1. adsorbed NF3 on fluorinated monoclinic-phase HfO2(001) with a bridging F density of 7.6 nm⁻², coverage 0.95 per nm², intact: r2SCAN+rVV10 (remark: one of several forms of this termination; the surface is metastable, as it has a lower form; at best metastable, as a reacted form is lower in r2SCAN+rVV10) shortest bond from adsorbate N to surface Hf 2.63 Å, largest Δr(F–N) upon adsorption -0.022 Å